* rhombohedral Sb: HSE06 (remark: doubtful) density of states within about 0.4 eV of the Fermi level 0.126 states/eV per atom
* InAu2SnBi (C2/m), (001) surface, 8.1 Å film: HSE06 work function 4.12 eV
* BiO2 (Pnna): HSE06 calculated widest gap near the Fermi level 2.205 eV, calculated gap between filled and empty levels 2.205 eV; vs expt.: BiO2 (monoclinic, C2/c): optical gap 2.0 eV (powder, UV-Vis diffuse reflectance)
* TaNb2Ge6 (C222), (001) surface, 6.7 Å film: HSE06 calculated band gap 0.00 eV
* TiNb2Ru3 (P-3m1), (11-20) face, 8.8 Å film: vdW-DF3-opt1 work function 4.60 eV
* Sn6Si3Ge (Imm2): HSE06 volume 28.8 Å³ per atom
* Ru4Ni (Immm), (001) face, 13.1 Å film: HSE06 (remark: doubtful: it includes the strain energy of another functional's geometry) surface energy 2.81 J/m²
* NaNiO2 (Pmmn), (010) face, 4.5 Å film: PBEsol surface energy 0.42 J/m²
* Mo2S3Te (Cm): BEEF-vdW calculated band gap 0.86 eV
* Na2Li2CaBi2 (R-3m), (11-20) face, 12.3 Å film: LDA ionization energy 3.94 eV
* AmCl3 (P63/m), (0001) face, 6.2 Å film: PBEsol magnetic moment 1.50 μB per atom
* TiRh2Al3 (P4/mmm), (110) surface, 8.3 Å film: HSE06 density of states within about 0.2 eV of the Fermi level 0.450 states/eV per atom
* RbZnP (P63/mmc), (11-20) face, 4.1 Å film: r2SCAN+D4 electron affinity 1.38 eV
* BaMg5Au2 (Immm): HSE06 density of states within about 0.4 eV of the Fermi level 0.462 states/eV per atom
* InAl6Sb7 (R3m), gallium substituting for indium, 1 in 4: RS-DDH calculated widest gap near the Fermi level 1.387 eV, calculated gap between filled and empty levels 1.387 eV
* TaNiSi (R-3m), (10-11) surface, 6.6 Å film: HSEsol calculated band gap 0.00 eV
* Rh5CuAl6 (Immm), (001) face, 6.4 Å film: rev-vdW-DF2 work function 4.99 eV
* Cd5Zn5S8Se2 (Cm), Cl substituting for Se (site 2 of 2), 1 in 4: PBEsol calculated widest gap near the Fermi level 0.979 eV, calculated gap between filled and empty levels 0.000 eV
* ScAsSe (I4/mmm), neutral scandium vacancy, 30-atom cell: HSE06 calculated gap between filled and empty levels 0.000 eV
* Au2BrI (Cmme): DD-r2SCANH calculated widest gap near the Fermi level 2.735 eV, calculated gap between filled and empty levels 2.735 eV
* NaY3SiS7 (P63), neutral sodium self-interstitial, 24-atom cell, from the pure elements: LDA (remark: doubtful: it includes the strain energy of another functional's geometry) formation energy 1.22 eV
* Pd2In3 (P-3m1), molybdenum substituting for indium (11-fold site), 1 in 18: vdW-DF (remark: doubtful: it includes the strain energy of another functional's geometry) substitution energy 2.21 eV
* ScAl3Se4Te2 (C2): MACE-MPA-0 (machine-learned potential) volume 25.0 Å³ per atom
* PbSnS2 (C2/m), (010) face, 4.1 Å film: HISS calculated band gap 2.35 eV; vs expt.: bulk PbSnS2 (Pnma): optical gap 1.05 eV